CuPdLa2Ge2 (space group P-6m2)
functional: DFT-PBEsol
resistivity ρ at 300 K: 75 μΩ cm

ZnMgSc2 (space group P4/mmm), on the lattice of Sc2AgZn
functional: DFT-PBEsol
resistivity ρ at 300 K: 44 μΩ cm

GaPd2AlSr (space group I-4m2)
functional: DFT-PBEsol
resistivity ρ at 300 K: 13 μΩ cm

Ag2Al7 (space group P-31m)
functional: DFT-r2SCAN
resistivity ρ at 300 K: 7 μΩ cm

vanadium aluminum carbide (V2AlC) (space group R3m)
functional: DFT-r2SCAN
resistivity ρ at 300 K: 19 μΩ cm
expt.: V2AlC (211 MAX phase, P63/mmc): resistivity 25 μΩ cm (300 K)

InCuNi2 (space group I-4m2)
functional: DFT-PBEsol
resistivity ρ at 300 K: 7 μΩ cm

AlZn2Sc (space group P4/mmm)
functional: DFT-PBEsol
resistivity ρ at 300 K: 15 μΩ cm

RhMoTa6 (space group Cmmm), on the lattice of V6MoRh
functional: DFT-PBEsol
resistivity ρ at 300 K: 6 μΩ cm

GaZnPdCa (space group R3m)
functional: DFT-PBEsol
resistivity ρ at 300 K: 32 μΩ cm

VTaN (space group P31m)
functional: DFT-r2SCAN
resistivity ρ at 300 K: 39 μΩ cm

Ti3Ru (space group Immm)
functional: DFT-PBEsol
resistivity ρ at 300 K: 34 μΩ cm

Ga2LiSc (space group R-3m), on the lattice of ScCuGa2
functional: DFT-PBEsol
resistivity ρ at 300 K: 23 μΩ cm

NbZrCSi (space group P-3m1), on the lattice of ZrNbCGe
functional: DFT-PBEsol
resistivity ρ at 300 K: 26 μΩ cm

Ni5AlAs (space group P4/mmm)
functional: DFT-r2SCAN
resistivity ρ at 300 K: 12 μΩ cm

In2Zr4BO (space group P-3m1)
functional: DFT-r2SCAN
resistivity ρ at 300 K: 69 μΩ cm

Nb3N2 (space group R-3c)
functional: DFT-r2SCAN
resistivity ρ at 300 K: 47 μΩ cm

Rh5Ir (space group P4/mmm)
functional: DFT-r2SCAN
resistivity ρ at 300 K: 6 μΩ cm

Ga2ZrHf (space group Amm2)
functional: DFT-PBEsol
resistivity ρ at 300 K: 24 μΩ cm

Rh6ZrHf (space group P4/mmm), on the lattice of HfNbRh6
functional: DFT-PBEsol
resistivity ρ at 300 K: 10 μΩ cm

Y2ZnSb (space group Amm2)
functional: DFT-r2SCAN
resistivity ρ at 300 K: 42 μΩ cm

CaLaYAg (space group P4mm)
functional: DFT-PBEsol
resistivity ρ at 300 K: 90 μΩ cm

dinickel germanide (Ni2Ge) (space group Pmmn)
functional: DFT-PBEsol
resistivity ρ at 300 K: 13 μΩ cm

Pd2Ca2Si (space group Immm)
functional: DFT-PBEsol
resistivity ρ at 300 K: 20 μΩ cm

RhSn2 (space group I4/mcm)
functional: DFT-PBEsol
resistivity ρ at 300 K: 17 μΩ cm

B19 PtV
functional: DFT-PBEsol
resistivity ρ at 300 K: 19 μΩ cm

LaRu2Si2B (space group P4/mmm)
functional: DFT-r2SCAN
resistivity ρ at 300 K: 28 μΩ cm

NiCu2 (space group Cmcm), on the lattice of Cu2Al
functional: DFT-PBEsol
resistivity ρ at 300 K: 4 μΩ cm

ZrZn (space group P4/nmm)
functional: DFT-PBEsol
resistivity ρ at 300 K: 32 μΩ cm

NbIn2 (space group P4/mmm)
functional: DFT-PBEsol
resistivity ρ at 300 K: 19 μΩ cm

TaZrSi (space group P-62m), on the lattice of ZrMoSi
functional: DFT-r2SCAN
remark: doubtful
resistivity ρ at 300 K: 431 μΩ cm

Mo4HfTa (space group P-3m1)
functional: DFT-r2SCAN
resistivity ρ at 300 K: 10 μΩ cm

Mo2W2Nb3 (space group R-3m)
functional: DFT-PBEsol
resistivity ρ at 300 K: 5 μΩ cm